DFT results

reaction Rh(hfac)(CO)2* → Rh(CO)2* + hfac* on Rh(111) precovered with 2.5 CH3 per nm², 1.57 nm² cell, hfac: hexafluoroacetylacetonate by RPBE//rev-vdW-DF2 (remark: the barrier may be too high, as the path starts above the reactants' lowest state; the search may have missed a lower arrangement of the layer) -> forward activation barrier from the adsorbed reactant 0.65 eV, transition-state energy referenced to the vapor-phase reactant 0.22 eV, ΔE_a,app (covered − clean), with gas-phase reference states -0.26 eV
amorphous In-Zn oxide (In:Zn = 1:3), Zn atom (bonded to 4 O at 1.99 to 2.10 Å), defect-free, quenched sample 5 by LAK on r2SCAN geometries (remark: such values missed their lab check; a learned potential made the glass; the sign means little, as η is near 1) -> ⁶⁷Zn quadrupole coupling C_Q (eQV_zz/h) -16.2 MHz
AlTi2C (space group P63/mmc), zinc on the carbon site by r²SCAN -> partial charge on zinc from Bader analysis -1.22 e, μ(Zn) 0 μB, V_rel 15.1 Å3, shortest Zn-Ti interatomic distance 2.36 Å
InGaZnO4 (amorphous, 6.9 surface OH per nm²), C atom (in C12H33HfN4; bonded to 3 H and N; one of 4 alike) of reacted Hf(NEtMe)4 (turned into C12H33HfN4 (with H from the slab, on Ga and O)), at a coverage of 0.43/nm² by PBEsol ΔSCF on r2SCAN+rVV10 geometries (remark: not checked against measurements; one small patch, and a learned potential made the glass; the surface is metastable, as it has a lower form; other products may be lower) -> carbon 1s core-electron binding-energy shift relative to C bonded to 3 H and N in gaseous Hf(NEtMe)4, averaged over 4 such atoms -0.75 eV
amorphous In-Ga-Zn oxide (In:Ga:Zn = 2:1:2), 28 In atoms, defect-free, quenched sample 6 by r2SCAN with semicore states (remark: such values missed their lab check, which had only other elements; a learned potential made the glass) -> ¹¹⁵In C_Q magnitude averaged over all sites 207 MHz, average magnitude of C_Q(¹¹⁵In) for the 4 In atoms bonded to 4 O 262 MHz, average magnitude of C_Q(¹¹⁵In) for the 13 In atoms bonded to 5 O 219 MHz, average magnitude of C_Q(¹¹⁵In) for the 11 In atoms bonded to 6 O 173 MHz
aqueous cleavage of the Ti-N bond of Ti(OOH)(OH)2-NHTi(OH)3 (a cluster model of titanium nitride in peroxide) by F⁻, with 3 extra explicit water molecules and 1 M etchant, route where the new group first attaches to the metal by PBE0-D3(BJ)/SMD//B3LYP-D4 (remark: this method missed its lab check; the change with temperature is unreliable; the metal has fewer neighbors than in many solids, so may react far more easily than its film; the metal may hold too few waters; ωB97M-V's barriers on metals are below measured ones; forms with a further bridge, which can be much lower, were left out) -> log10 of the per-bond transition state theory rate in s⁻¹ at 80 °C in 1 M etchant 4.8
an α-In2Se3-type monolayer of AlGaSe3 (Se-Al-Se-Ga-Se from the bottom), relaxed from a polar start, fourfold metal below and sixfold above by PBEsol (remark: not checked against measurements; another form is lower than the polar one) -> valence band edge referenced to the upper vacuum level -6.027 eV, conduction band minimum relative to the top vacuum level -4.982 eV
magnesium oxide (MgO), interstitial hydrogen atom, spin-polarized, total moment 1 μB at charge state 0 and 0 μB at charge state -1 by r²SCAN (remark: one charge is never the lowest (negative U); such barriers missed their lab check, and real ones can be far lower) -> electron capture barrier E_b (classical, CCD, initial charge state q = 0) 0.01 eV, Marcus electron-capture barrier, q = 0 0.02 eV, classical barrier to hole trapping by the defect in charge state -1, from configuration-coordinate curves 0.68 eV, Marcus hole-capture barrier, q = -1 0.39 eV
reactant complex of the gas-phase ligand exchange Pt(CH3)3Cp + AlCl3 → Pt(CH3)2CpCl + Al(CH3)Cl2, spin multiplicity 1 by ωB97X-D3(BJ) -> interatomic distance R(Pt-C) for the bond cleaved during the reaction 2.03 Å, Mayer bond index of the Pt-C bond that the reaction cleaves 0.98, interatomic distance R(Al-Cl) for the bond cleaved during the reaction 2.19 Å, Mayer bond index of the Al-Cl bond that the reaction cleaves 0.92, r_Pt–Cl (bond formed during the reaction) 2.53 Å, Pt-Cl MBO (bond formed on reaction) 0.28
α-cristobalite SiO2(101) with 4.9 single silanols per nm², band of the rock of CH3 bonded to C (mixed with the C-C stretch of CH3 bonded to C; the 2nd highest in wavenumber of 3 such; 5 modes per cell) at the reacting site after the step O-H* + Mo(NtBu)2(NMe2)2 → O-Mo(NtBu)2(NMe2)* + HNMe2, 1.6 nm² cell by PBEsol (remark: not checked against measurements; the product may have lower forms; rough, from few k-points) -> integrated IR absorption intensity per cell, summed over both in-plane polarisations 2.7 km/mol
ZrO2 with the monoclinic P21/c structure, N incorporated on 3.12% of anion sites, O-site vacancies (1.56%) providing charge compensation, epitaxially constrained to the polar phase's +2% biaxially strained (111) plane, in its own most stable orientation, Zr32O61N2 cell by LDA (remark: not checked against measurements) -> theoretical energy band gap (counting any defect levels) 3.18 eV
reaction Al(CH3)2Cl* → Al(CH3)2* + Cl* on Al-terminated RuAl(100) precovered with 5.6 Cl per nm², in-plane cell area 1.07 nm² by harmonic transition-state theory on RPBE//rev-vdW-DF2 (remark: the search may have missed a lower arrangement of the layer; only an estimate, as no saddle converged; may be too fast, as any rise to the separated fragments isn't counted) -> base-10 logarithm of the forward reaction rate constant in s⁻¹ at 200 °C 2.2, base-10 logarithm of the forward reaction rate constant in s⁻¹ at 300 °C 4.1, base-10 logarithm of the forward reaction rate constant in s⁻¹ at 400 °C 5.5
F on N's site with added H near the interface of SiO2 on the polar faces of GaN, SiO2/GaN interface 1, gallium-polar (0001) orientation of the GaN, 3.2 Å into the GaN by r²SCAN (remark: one site in one model; an unsure charge correction; its depth differs with its charge; not checked against measurements) -> hydrogen binding energy relative to the interstitial 4.8 Å inside GaN, with the Fermi level at the valence band maximum of GaN (positive if bound) 0.04 eV
amorphous Ga-Zn oxide (Ga:Zn = 1:5), O atom (bonded to 1 Ga and 3 Zn at 1.87 to 2.04 Å), defect-free, quenched sample 7 by LAK on r2SCAN geometries (remark: such values missed their lab check; a learned potential made the glass; the sign means little, as η is near 1) -> ¹⁷O quadrupole coupling constant (C_Q) -1.57 MHz
cleavage of the WOCl4–pyridine dative bond in gas-phase WOCl4(py), giving WOCl4 + pyridine, py: pyridine by PBE0-D3(BJ)//ωB97X-D3(BJ) (remark: not checked against measurements) -> bond strength (BDE, 0 K) 1.00 eV
β-Si3N4(0001) surface with 6.0 NH2 and 6.0 NH groups per nm², O atom (in a molecule with no bond to the surface; bonded to H and C; accepting an H bond from N, donating an H bond to N) of intact adsorbed EtCOOH, at a coverage of 0.67/nm² by r2SCAN+rVV10 -> O–H bond length 1.05 Å, O–C bond length 1.32 Å, H-to-acceptor distance in the hydrogen bond received from nitrogen 2.29 Å, donated H-bond length (H···N) 1.57 Å, Δz above the uppermost heavy atom of the adsorbate-free surface 1.9 Å
bare (110) surface of RuO2, ordered monolayer of the carboxylic acid C9H18O2 (R-COOH → RCOO* + H*, R = octyl, H* on a surface anion), coverage 3.4 molecules nm⁻², 2 per surface cell by BEEF-vdW on rev-vdW-DF2 geometries (remark: not checked against measurements; r2SCAN+rVV10's magnetism here may be an artefact; without spin, though the layer may be magnetic) -> average reaction energy per adsorbate (uncoated surface and gas as reference, negative = favourable) -2.42 eV
Zr at the coincidence heterointerface of Ir(111) on Si-terminated 3C-SiC(111), interfacial solute density of one atom per 0.77 nm², 4:3 surface cells in coincidence at 30°, SiC side strained by 1.9% and 1.9% by PBEsol (remark: not checked against measurements; an idealized interface, with no sites tried inside the SiC) -> energy change on moving the solute from a substitutional site in bulk Ir to the most stable segregation site -0.92 eV
a-In–Ga–Zn–O with cation ratio In:Ga:Zn = 1:1:2, H atom (neighbours Zn at 1.64 Å (which has 4 O), Zn at 1.79 Å (3 O); nearest O at 2.58 and 2.73 Å) at an O vacancy holding one H (charge -1; as H on metal; the missing O was bonded to 1 In and 3 Zn; nearest metals Zn at 1.7 Å, In at 1.8 Å, Zn at 2.2 Å, Zn at 2.5 Å and Zn at 3.5 Å) by r²SCAN (remark: such values missed their lab check, which had only other elements; a learned potential made the glass; it may ionize in a larger cell; metals trap two of the electrons, and in HSE06 such forms are almost never as stable as charge +1) -> C_Q(²H) 0.069 MHz, quadrupole asymmetry parameter η 0.06
4H-silicon carbide, germanium–silicon complex (Ge_Si–Si_C), Si_h–C_k site pair, total magnetization 1 μ_B (q = +1) and 0 μ_B (q = 0) by HISS (remark: the same atoms are lower as another defect; the carrier changes its orbital on the way; from an extrapolated curve; such barriers missed their lab check, and real ones can be far lower) -> classical barrier to hole trapping by the defect in charge state 0, from configuration-coordinate curves 0.00 eV
phosphosilicate glass (PSG) with P:Si = 1:8 (Si32P4O74 model), reaction P=O + H2 → P(H)-OH of one molecule with one P=O bond, attack on P at one representative 1.45 Å double bond whose O is attached to 1 P, with P–O distances of 1.45, 1.57, 1.57 and 1.58 Å around the attacked atom by PBE0-D3(BJ) on r2SCAN+rVV10 geometries (remark: the same calculation in r2SCAN+rVV10 missed its lab check on reaction energies; the glass is a bond-switching model) -> overall reaction energy from the free gas molecule and guest-free glass to the product (negative if downhill) 0.66 eV
gas-phase reaction Hf(CH3O)4 + N2H4 → Hf(NH2NH)(CH3O)3 + CH3OH by PW6B95-D3(BJ)//ωB97X-D3(BJ) (remark: the same calculation in ωB97M-V missed its lab check on activation energies; the saddle lies below the separated products) -> activation enthalpy at 298 K relative to the separated reactants on the singlet surface 9.6 kJ mol⁻¹
an extra Ir atom in amorphous Hf2Si2O5N2, charge +1, Fermi level at mid-gap, mean over cells' lowest sites by r²SCAN (remark: not checked against measurements; a learned potential made the glass) -> solution energy referenced to bulk Ir 2.93 eV, dissolution energy with respect to a free Ir atom -4.17 eV
three-coordinated Ge defect (2 × Ge, 1 × O neighbors) near the interface of Ge(001) with GeO2, 0.9 Å into the Ge from interface 1, total charge 0, reaction: Ge-H + NH3 → Ge-NH2 + H2 by HISS (remark: one path at one site in one model; the bonds that change differ from those named; an end point may not be fully relaxed; may include a change elsewhere in the stack; the path dips below its start; not checked against measurements) -> relative energy of the initial configuration (zero: neutral passivated defect alone + gaseous NH3) 0.69 eV
hexagonal germanium dioxide, nitrogen–hydrogen complex (N_O–H_i), charge 0, C1 symmetry, atom: the defect's N, with 1 H and 2 Ge as neighbours by r²SCAN -> on-site force constant along the stiffest axis (all other atoms fixed) 50.5 eV/Å², second-largest eigenvalue of the single-atom Hessian (all other atoms frozen) 40.8 eV/Å², on-site force constant along the softest direction (all other atoms fixed) 7.44 eV/Å²
Rh in place of one Ir atom 4.6 Å below the stepped Ir(211) surface by rev-vdW-DF2 -> Rh z-coordinate relative to the top atoms of the clean slab (positive towards vacuum) -4.59 Å, distance of Rh from the ideal lattice position 0.00 Å, nearest-neighbor Rh–Ir distance 2.71 Å, QTAIM charge of Rh 0.10 e, greatest distance moved by a host atom 0.01 Å
amorphous ternary oxide containing gallium and zinc in a mole ratio of 1 to 2, O atom (bonded to 1 Ga and 2 Zn; 3.85 Å from the defect) at an O vacancy holding two H (charge 0; as two H on metals; the missing O was bonded to 1 Ga and 3 Zn; nearest metals Ga at 1.7 Å, Zn at 2.2 Å, Zn at 2.4 Å, Zn at 2.5 Å and Zn at 3.3 Å) by LAK on r2SCAN geometries (remark: such values missed their lab check; a learned potential made the glass; includes a lasting rearrangement of the glass) -> ¹⁷O quadrupole coupling constant (C_Q) 4.83 MHz
[In(H2O)6]³⁺(aq) + CN⁻(aq) ⇌ [In(CN)(H2O)5]²⁺(aq) + H2O, ligand, in any protonation state: cyanide by ωB97M-V/SMD//B3LYP-D4 with 12 explicit outer waters (remark: this method missed its lab check; the method's mean absolute error on like measurements is 2.5 log units) -> log K for binding at 25 °C 8.6, ΔG° of reaction at 25 °C -49.3 kJ mol⁻¹
ordered Hf0.5Zr0.5O2 (space group Pc), aluminum–nitrogen complex (Al_Zr–N_O), polar orthorhombic phase, Hf and Zr in alternate (001) planes, charge +1, spin 1/2, on the O site with 1 Hf and 2 Zr at a mean 2.11 Å, about C1 symmetry, nucleus: N with 1 O at 1.41 Å, 1 Al at 1.93 Å and 1 Hf at 2.34 Å, part of the defect and with the most spin by r2SCAN on HSE06 geometries -> ¹⁴N nuclear quadrupole coupling constant -6.74 MHz, atomic spin population (Voronoi partitioning) 0.802 electrons
vacant Al site near the interface of SiO2 on both polar faces of Al0.25Ga0.75N, 5.8 Å into the Al0.25Ga0.75N from interface 1, the metal face, (0001), of Al0.25Ga0.75N against SiO2, at a site bonded to 4 N, Fermi level at the VBM of Al0.25Ga0.75N, against fcc Al by HSE06 (remark: one site in one model; the defect moves or rebonds away from this site; not converged with the cell's size; an unsure charge correction; a hybrid's energy for a metal is a doubtful reference; not checked against measurements) -> defect formation energy in charge state +4 5.70 eV, defect formation energy in charge state +3 6.01 eV
gallium nitride (GaN), arsenic–arsenic complex (As_N–As_N), charge +1, spin 1/2, about Cs symmetry, nucleus: Ga with 4 N at 1.93 to 1.95 Å, 5.05 Å from the atom with the most spin, mean of 2 alike by r2SCAN on HSE06 geometries -> C_Q(⁶⁹Ga) -5.78 MHz, atomic spin population (Voronoi partitioning) 0.005 electrons
C dangling bond back-bonded to three Si atoms near the Al2O3/4H-SiC(0001) interface, 0.9 Å into the 4H-SiC from interface 2, the C face, (000-1), of 4H-SiC against Al2O3, total charge 0, reaction: C-H → bare C + H in a nearby bond by HISS (remark: one path at one site in one model; may include a change elsewhere in the stack; the same calculation in HSE06 missed its lab check) -> forward reaction barrier 3.39 eV, reverse barrier 0.92 eV, reaction energy 2.47 eV